DFT results

crystal  symmetry  system  functional  remark  result
Co(0001) (clean surface)  -  surface Co atom (bonded to 9 Co, and to C and O of the adsorbate; 0.1 Å above the adsorbate-free surface's top heavy atom) beside intact adsorbed butanal, θ = 1.19 nm⁻²  PBEsol ΔSCF on r2SCAN+rVV10 geometries  its lab check passed, but had no case like this; about the mean of a spin-split line  binding energy offset of the cobalt 2p3/2 photoemission peak from the substrate's own peak -0.02 eV
amorphous gallium zinc oxide with an atomic Ga:Zn ratio of 1:1  -  13 O atoms (those within 4 Å of the defect) at interstitial H (charge -1; as H on metal; nearest metals Zn at 1.6 Å, Zn at 1.7 Å, Ga at 3.2 Å, Ga at 3.2 Å and Ga at 3.5 Å)  r²SCAN  not checked against measurements; a learned potential made the glass; usually not the lowest form at this charge; includes a lasting rearrangement of the glass; without the cell's charged background, about 0.2 eV higher per unit of positive charge  mean O 1s binding energy shift in the initial-state approximation, relative to the same atoms without the defect 0.00 eV
β-ZrF4(100) with one added ZrF4 unit  -  reaction Zr(tfac)2* + 2 F* → ZrF2(tfac)2(g) (tfac = trifluoroacetylacetonate) at the added Zr atom (originally bonded to 6 F), 1.54 nm² cell  HSE06-D3(BJ)//r2SCAN+rVV10  not checked against measurements  desorption energy of the volatile etch product 2.43 eV
hafnium replacing one tantalum atom 3.3 Å below the nitrogen-terminated (10-11) face of ε-phase TaN  -  -  rev-vdW-DF2  -  height of Hf relative to the top atomic plane of the clean surface -3.31 Å; off-site displacement of Hf 0.01 Å; d_min(Hf–N) 2.09 Å; d_min(Hf–Ta) 2.88 Å; Bader net atomic charge Q(Hf) 1.53 e; maximum host-atom displacement Δr_max 0.05 Å
amorphous indium zinc oxide with an atomic In:Zn ratio of 1:3  -  H atom (neighbours Zn at 1.59 Å (which has 3 O), Zn at 1.88 Å (4 O); nearest O at 2.40 and 2.59 Å) at an O vacancy with one H 3.9 Å away (charge -1; as H on metal; the missing O was bonded to 1 In and 3 Zn; the metals nearest to the vacant site are Zn at 1.5 Å, Zn at 1.7 Å, Zn at 1.8 Å, Zn at 2.6 Å and Zn at 2.9 Å)  LAK on r2SCAN geometries  such values missed their lab check, which had only other elements; a learned potential made the glass; metals trap two of the electrons, and in HSE06 such forms are almost never as stable as charge +1  ²H quadrupole coupling constant C_Q 0.081 MHz; EFG asymmetry parameter η 0.07
clean h-La2O3(0001) surface  -  band of the antisymmetric La-O stretch of O bonded to three La and Mo (mixed with the La-O stretch of O bonded to La and Mo; 2 modes per cell) at the reacting site after the step MoO2Cl2 → MoO2Cl* + Cl*, cell covering 1.2 square nanometres  GGA-PBEsol  not checked against measurements; the product may have lower forms; less sure, as it couples to atoms that were held  IR intensity per cell from the dynamic dipole normal to the surface 0.1 km/mol
amorphous Ga2O3  -  O atom (neighbours Ga at 1.85 Å (which has 4 O), Ga at 1.85 Å (5 O), Ga at 2.06 Å (4 O); 2.12 Å from the defect) at an O vacancy holding two H (charge 0; as two H on metals; the missing O was bonded to 3 Ga; nearest metals Ga at 1.6 Å, Ga at 2.0 Å, Ga at 2.1 Å, Ga at 3.0 Å and Ga at 3.6 Å)  HSE06 on r2SCAN geometries  such values missed their lab check; a learned potential made the glass  ¹⁷O NMR quadrupolar coupling parameter C_Q 4.70 MHz; EFG asymmetry parameter η 0.42
titanium mononitride  Fm-3m  (100) cleavage through a layer of substitutional Cu on Ti sites, Cu at 2.79 atoms per nm² = 1 per 4 primitive cells of the plane, no net charge, fracture between atomic planes spaced 2.12 Å, Ti+N-terminated on both sides  PBEsol on rescaled r2SCAN geometries  not checked against measurements  segregation energy per Cu atom from the bulk to the relaxed fracture surface (negative for an embrittler) -0.49 eV; relative shift of the relaxed separation work from the pure-crystal value -7.5 %; energy per unit cross-sectional area to cleave into two relaxed surfaces 2.76 J m-2
gas-phase dissociation Cu(nacnac)(PF3) → Cu(PF3) + nacnac  -  nacnac: N,N'-dimethyl-2,4-pentanediiminato  B2GP-PLYP-D3(BJ)//ωB97X-D3(BJ)  not checked against measurements; spin-contaminated  BDE at 0 K 4.95 eV
amorphous indium gallium oxide with an atomic In:Ga ratio of 2:1  -  O atom (bonded to 4 In; 2.73 Å from the defect) at an O vacancy holding one H (charge +1; as H on metal; the missing O was bonded to 4 In; nearest metals In at 2.1 Å, In at 2.1 Å, In at 2.4 Å, In at 2.5 Å and Ga at 3.4 Å)  r²SCAN  not checked against measurements; a learned potential made the glass; without the cell's charged background, about 0.2 eV higher per unit of positive charge; with the core hole its sign may differ  ΔEB(O 1s, initial state) with respect to the pristine-film O average 0.12 eV; change in the atom's initial-state O 1s binding energy on introducing the defect 0.33 eV
molybdenum  Im-3m  Ni_Mo-C_i pair, 108-site cell, d_pair = 1.96 Å, 4 host neighbors in common, CN(C–Mo) = 4  r²SCAN  not checked against measurements; the interaction reaches far, so further shells and periodic images may matter  binding energy Eb (positive values indicate an attractive interaction) 0.085 eV
one hafnium atom on an unsupported GaS monolayer with one sulfur vacancy on the upper side  -  -  RPBE on r2SCAN+rVV10 geometries  not checked against measurements; assumes that the spin changes freely; leaving the opening costs more; a lower state that displaces an atom of the sheet isn't counted  penetration barrier through the sheet from the most stable site 2.63 eV
amorphous gallium zinc oxide with an atomic Ga:Zn ratio of 1:2  -  O atom (neighbours Ga at 1.86 Å (which has 4 O), Ga at 1.94 Å (5 O), Zn at 2.10 Å (4 O)), quenched structure 6, no defects, broadening of 1 eV, energy axis shifted so the ZnO peak matches experiment  r2SCAN with a full core hole  such values missed their lab check; a learned potential made the glass  leading-edge position of the O K-edge XAS at σ_abs = 0.25 Mb 532.27 eV; O K-edge absorption centroid position in the 528–548 eV window 538.37 eV; energy of the 1st of 2 peaks in the oxygen K-edge X-ray absorption spectrum 534.0 eV; O K-edge absorption peak energy (2nd of 2 peaks) 537.1 eV
HfO2(-111) (monoclinic, clean surface)  -  Al atom (bonded to O and 2 C, and to O of the surface) of intact adsorbed AlMe2(OiPr), θ = 0.76 nm⁻²  PBEsol ΔSCF on r2SCAN+rVV10 geometries  not checked against measurements  Al 2p3/2 binding energy shift vs. gaseous dimethylaluminum isopropoxide (reference Al bonded to O and 2 C) -1.20 eV
bare Pd(111)  -  C atom (bonded to H and 2 C, and to Pd of the surface) of intact adsorbed hexafluoroacetylacetone (enol), coverage 0.95 per nm²  RPBE ΔSCF on r2SCAN+rVV10 geometries  not checked against measurements  core-level C 1s binding-energy shift (relative to C bonded to H and 2 C in gaseous Hhfac, after adding the adsorbate-free surface's work function) -2.21 eV
AlN(0001) partially F-terminated (0.75 F per top Al)  -  etch step *AlF + *N + HF(g) + HF(g) → *AlF-F + *N-H + HF(g) (HF splitting its H-F bond over AlF and N, with a second HF as the proton's relay), site with one N having initial d(N–Al) = 1.91, 1.93, 1.94, 1.95 Å, cell area 1.00 nm²  HSE06-D3(BJ)//r2SCAN+rVV10  not checked against measurements; other bonds change too; the polar slab has an unscreened field  net energy change from isolated reactants to isolated products -1.32 eV